DFT results

r2SCAN meta-GGA predicts that a Ta-for-Y substitution (Ta_Y) (13-fold site) in orthorhombic ZnCo2Y6 (Immm) (site fraction 1/24) has an energy of substitution of 1.07 eV.
rev-vdW-DF2 gives tetragonal ordered AlP0.8Sb0.2 (100) (I-4) (4.4 Å slab) (remark: doubtful: it includes the strain energy of another functional's geometry) a surface energy σ of 1.24 J/m².